Simulation summary

Ba6RuPtPd8Au8 [P2] was studied in r²SCAN, where its mean Pt–neighbor distance (6 nearest neighbors) equals 2.838 Å and its mean Ru–neighbor distance (6 nearest neighbors) equals 2.829 Å.

Within HSE06+D3, PdPt$_2$NiS$_8$ [C2/m] is found to have a mean Pt–neighbor distance (6 nearest neighbors) of 2.360 Å and a mean Pd–neighbor distance (6 nearest neighbors) of 2.362 Å.